compound & symmetry & system & functional & result \\
\hline
NH4I7 & R3m & nonmagnetic calculation & DFT-r2SCAN & cell volume per atom 36.3 Å³/atom \\
LuSeF & P6_3/mmc & - & DD-r2SCANH with spin-orbit coupling & energy by which the lowest direct gap exceeds the band gap with the DD-r2SCANH functional 1.04 eV \\